bare alpha-Al2O3 (0001), surface Al atom (bonded to 3 O, and to N of the adsorbate; 0.3 Å above the adsorbate-free surface's top heavy atom) beside intact adsorbed aniline, coverage 0.73 per nm²; PBEsol ΔSCF on r2SCAN+rVV10 geometries (remark: its calibration, in a metal, may not carry over); binding energy E_b of the aluminum 2p3/2 level with respect to the vacuum level of the surface without adsorbates (calibrated to one measured line): 78.33 eV